Calculated properties

- Pb2Sn2SeTe3 (P4/mmm): MACE-MPA-0 (machine-learned potential) lowest optical phonon frequency at Γ (imaginary shown as negative) -87.21 1/cm
- Mo6PbSn (Pm-3), on the lattice of Nb6PbSn: DFT (PBE) average distance from each atom to its closest neighbor 2.675 Å, mean bond length between the Mo site and its 14 nearest neighbours 3.104 Å
- IrCu2Al3 (Fmm2): DFT (PBE) atomic volume 14.1 Å3/atom
- ordered AlSe0.5S0.5 (P-6m2), pressure: 2 GPa: r2SCAN+D3(BJ) computed lowest direct band-gap energy E_dir 2.658 eV
- TaSiC2 (P3m1): MACE-MPA-0 (machine-learned potential) single-crystal elastic constant C44 41.49 GPa
- TaAlCa2O6 (I4/m): MACE-MPA-0 (machine-learned potential) atomic volume 11.5 Å3/atom
- CuPt-ordered Ga0.5Al0.5As: PET-OMat-S+D3(BJ) (machine-learned potential) (remark: without LO-TO splitting) ω_max(Γ) 361 1/cm
- potassium orthotungstate (K2WO4) (C2/m), pressure: 12 GPa: r2SCAN meta-GGA (remark: doubtful) effective mass of electrons 2.65 m_0
- Ti2N2O (Cmc2_1), +1.5% uniaxial deformation along [100]: DFT (PBE) (remark: doubtful: the k-points may have missed a band edge, or a crossing of bands) effective mass of electrons 0.99 m_0
- GaInAsSb (Pm), ε_biax = -3% in the (010) plane: DFT-LDA computed energy gap 0.00 eV
- CaH12O6Br2 (P321), -0.5% uniaxial deformation along [0001]: MACE-MPA-0 (machine-learned potential) E_strain 0.021 meV per atom, uniaxial stress σ (positive in tension) -0.120 GPa
- titanium(IV) oxide(B) (C2/m), ε_biax = -2% in the (001) plane: DFT (PBE) computed energy gap 2.84 eV; vs observed: TiO2 (TiO2 (B), C2/m): band gap 3.0 eV (n-type)
- B11 AgZr: DFT (PBE) (remark: without LO-TO splitting) ω_max(Γ) 204 1/cm
- InScO3 (R-3c): DFT (PBEsol) computed lowest direct band-gap energy E_dir 1.811 eV
- Ga2In3P2As3 (R3m), ε_biax = +1% in the (0001) plane: WC E_strain 1.941 meV per atom, average in-plane stress (tensile positive) 1.227 GPa
- ZnSn2CdO4 (I4mm): PBE+D3(BJ) atomic volume 17.0 Å3/atom